Task: estimate the r2SCAN+rVV10//rev-vdW-DF2 result for the elementary step CH3CH2OH* ⟶ CH3CHOH* + H* on an Ir(111) surface precovered with hexafluoroacetylacetonate at 1.9 nm⁻² (1.61 nm² cell, hfac: hexafluoroacetylacetonate) (remark: the same calculation in rev-vdW-DF2 missed its lab check on clean surfaces' barriers; the barrier may be too high, as the path starts above the reactants' lowest state).
Answer: intrinsic activation energy of the surface step, from the adsorbed reactant 1.08 eV and transition-state energy relative to the separately adsorbed products 1.10 eV

Task: estimate the HSE06 on r2SCAN geometries result for an O atom (bonded to 2 Ga and 2 Zn at 1.91 to 2.19 Å) in amorphous multicomponent oxide with In, Ga and Zn cations in a mole ratio of 1:3:6 (defect-free, quenched sample 5) (remark: such values missed their lab check; a learned potential made the glass).
Answer: C_Q(¹⁷O) 3.74 MHz

Q: What does r2SCAN on HSE06 geometries give for Si on Al's site next to a vacancy of O in theta-Al2O3 in C2/m (charge 0, spin 1/2, on the Al site with 4 O at a mean 1.77 Å and the O site with 3 Al at a mean 1.79 Å, about C1 symmetry, nucleus: O with 1 Si at 1.70 Å and 2 Al at 1.88 to 1.94 Å, 4.27 Å from the atom with the most spin)?
A: The ∫(ρ↑ − ρ↓) dV over the atom's Voronoi cell is 0.031 electrons.

Q: What does r2SCAN on HSE06 geometries give for the (Sc_Ga–Fe_Ga) defect complex in alpha-gallium nitride (charge +1, spin 2, about C1 symmetry, nucleus: Sc with 4 N at 2.04 to 2.13 Å, part of the defect, 3.2 Å from the atom with the most spin)?
A: The ∫(ρ↑ − ρ↓) dV over the atom's Voronoi cell is 0.008 electrons.

Task: estimate the PBEsol on HSE06 geometries result for the Pd_Ga defect in monoclinic gallium oxide (charge -1, spin 1, on the Ga site with 6 O at a mean 2.00 Å, about Cs symmetry, nucleus: Ga with 4 O at 1.79 to 1.87 Å, 3.4 Å from the atom with the most spin, mean of 2 alike) (remark: the isotropic part lacks core polarization).
Answer: A_iso(⁶⁹Ga) 9.03 MHz and ⁶⁹Ga anisotropic hyperfine parameter b (A∥ = a + 2b) 1.34 MHz

Task: estimate the ωB97M-V//r2SCAN+rVV10 with a CCSD(T) cluster correction result for the reaction CH3(g) + H* → CH4(g) (abstraction by a radical) at a surface C atom on C(110):H diamond (1.07 nm² cell) (remark: r2SCAN+rVV10 missed its lab check on barriers).
Answer: surface reaction barrier from the adsorbed reactant, E_act 0.57 eV, transition state energy with respect to the isolated reactants 0.42 eV, backward barrier from the adsorbed products 0.94 eV and overall reaction barrier, maximum energy rise from any state to a subsequent state, including product desorption 0.57 eV

Q: What does DFT (r2SCAN) give for interstitial Cl in amorphous In-Zn oxide (In:Zn = 1:5) (at a site where it rests at charge -1 as a chloride ion, with Cl bonded to Zn at 2.44 Å, Zn at 2.57 Å, Zn at 2.76 Å, In at 2.76 Å, Fermi level at the conduction band minimum, against ½Cl2) (remark: a learned potential made the glass; not checked against measurements; one site in one model)?
A: The E_f (q = -1) is -0.35 eV.

Task: estimate the RPBE on r2SCAN geometries result for one impact of a neutral 15 eV Ar atom on Cu(111) loaded with 9.1 Cl per nm², starting from the bare surface (incident along the normal, aimed at a point 0.1 Å from the highest Cu atom, on a line that passes 1.83 Å from Cl 1.6 Å above the top and 1.97 Å from Cl 1.6 Å above the top, slab at 0 K, at the moment of the greatest force on the projectile) (remark: not checked against measurements; one trajectory, not a mean).
Answer: potential energy with respect to the substrate at rest and the projectile at infinite separation 7.69 eV

Q: What does DFT (r2SCAN) give for a (111)-oriented surface of cadmium selenide (CdSe) in F-43m, no. 216 (21.2 Å slab, with a stepped cut in a cell of 8.67 × 8.67 Å at 60°, on one of the slab's two faces, for the Se atom 0.01 Å below the outermost atom) (remark: may depend on the slab's thickness)?
A: The net Bader charge is -0.69 e and the shortest selenium-cadmium distance is 2.561 Å.

Task: estimate the G0W0@ωB97X-D3(BJ)//ωB97X-D3(BJ) result for gaseous Si(OMe)3(OtBu) (name: (tert-butoxy)trimethoxysilane).
Answer: ionisation energy of occupied level 1, counted from the highest, degenerate levels grouped 10.6 eV, ionisation energy of occupied level 2, counted from the highest, degenerate levels grouped 11.0 eV, ionisation energy of occupied level 3, counted from the highest, degenerate levels grouped 11.3 eV, ionisation energy of occupied level 4, counted from the highest, degenerate levels grouped 11.6 eV, ionisation energy of occupied level 5, counted from the highest, degenerate levels grouped 11.9 eV and ionisation energy of occupied level 6, counted from the highest, degenerate levels grouped 12.2 eV

Task: estimate the HSE06 on r2SCAN geometries result for an O atom (bonded to 3 Ga; 3.56 Å from the defect) at interstitial H (charge -1; as H on metal; nearest metals Ga at 1.7 Å, Ga at 1.8 Å, Ga at 2.7 Å, Ga at 3.2 Å and Ga at 3.2 Å) in In-Ga-O in the amorphous phase (In:Ga at. ratio 1:5) (remark: such values missed their lab check; a learned potential made the glass; usually not the lowest form at this charge).
Answer: C_Q(¹⁷O) 5.91 MHz

Task: estimate the r2SCAN ΔSCF on HSE06 geometries result for an O atom (bonded to 1 Si at 1.59 Å and 1 Sb at 1.92 Å with an angle of 170°; bonded to the added Sb; 3.8 Å into the amorphous SiO2 from the interface) at a Si dangling bond (backed by three O) with Sb in place of the Si (charge 0; 3.0 Å into the amorphous SiO2 from the interface) in a stack of SiO2/Si(001) (remark: atoms' shifts narrowly missed their lab check; one small model of the interface).
Answer: O 1s XPS peak shift toward higher binding energy from the average position inside the amorphous SiO2 before the defect is introduced -1.08 eV

Task: estimate the transition-state theory on PBEsol with r2SCAN+rVV10's prefactor result for a single Al atom adsorbed at a close-packed step of Ag(100) (remark: the same calculation in r2SCAN+rVV10 missed its lab check on barriers).
Answer: periphery-diffusion hopping rate per path along the foot of the step at 25 °C 150000 s⁻¹, periphery-diffusion hopping rate per path along the foot of the step at 100 °C 5.1e+06 s⁻¹, periphery-diffusion hopping rate per path along the foot of the step at 250 °C 2.7e+08 s⁻¹ and periphery-diffusion hopping rate per path along the foot of the step at 400 °C 2.5e+09 s⁻¹

Q: What does rev-vdW-DF2 give for the band of the bend of SiH bonded to three Si (4 modes per cell) at the reacting site after the step B2H6(g) → BH3* + BH3(g) (at two neighbouring top atoms (bare Si and bare Si)) on Si(111) slab with H atoms on the remaining surface sites (1.2 nm² cell) (remark: the product may have lower forms)?
A: The ω_harm (intensity-weighted mean) is 598 cm-1.

Q: What does r2SCAN+rVV10 give for the ligand transfer F* + Si(CH3)4 → CH3* + SiF(CH3)3, which hands CH3 to the added Ga atom (originally bonded to 6 F) on GaF3(01-12) with one added GaF3 unit (2.01 nm² cell) (remark: the saddle covers only part of the step; the saddle may be that of another motion)?
A: The ZPE correction to the activation energy from the adsorbed state is -0.05 eV and the zero-point vibrational energy correction to the TS energy, with separated reactants as the zero of energy is -0.02 eV.

Q: What does r2SCAN+rVV10 give for the band of the Hf-N stretch of N bonded to two C, Hf and Ru (mixed with the skeletal bend at N bonded to two C, Hf and Ru; one mode per cell) at the reacting site after the step Hf(NMe2)4 → Hf(NMe2)3* + NMe2* on Ru(0001), with a quarter layer of O in hcp hollows (2×2) (1.0 nm² cell) (remark: not checked against measurements; the product may have lower forms)?
A: The IR intensity per cell with the field normal to the surface is 3.2 km/mol.